Calculations on Mn2MoO5 [I41/amd, tetragonal] with r2SCAN+U yield a maximum local magnetic moment of 4.22 μB, a magnetisation μ0M of 0.00 T and a magnetic energy difference ΔE = E_other − EFM (lowest-energy other order) of -36 meV per magnetic atom.

Calculations on TiSnSe2S [Pnma, orthorhombic] with HSE06+D3 yield a formation energy per atom of -0.97 eV/atom.

With r2SCAN+rVV10, we obtain for TlGa4As2P3 [C2] a magnetic moment of 0.00 μB per atom.

Calculations on Ba2SeI2 [Pnma, orthorhombic] with DFT (r2SCAN) yield a volume of 40.8 Å3/atom.

Calculations on ordered Hg0.5Cd0.5Se [P3221, trigonal] with DFT (r2SCAN) yield a D_calc of 7.37 g/cm^3, a formation energy ΔEcp relative to the most competing phases of 39 meV per atom and a cohesion energy of 2.12 eV/atom.

Calculations on MgReH9 [P-6, hexagonal] with DFT (r2SCAN) yield a D_calc of 3.01 g/cm^3, a formation energy ΔEcp relative to the most competing phases of -24 meV per atom and a cohesion energy of 2.88 eV/atom.

Calculations on AlThTe [I4/mmm, tetragonal] with DFT-PBE yield a formation energy per atom of -0.71 eV/atom.

With r2SCAN+rVV10, we obtain for AgAuTe2 [P-3m1, trigonal] a D_calc of 9.48 g/cm^3, a formation energy ΔEcp relative to the most competing phases of 127 meV per atom, a cohesion energy of 2.95 eV/atom and a DOS at the Fermi level of 0.55 per eV per atom.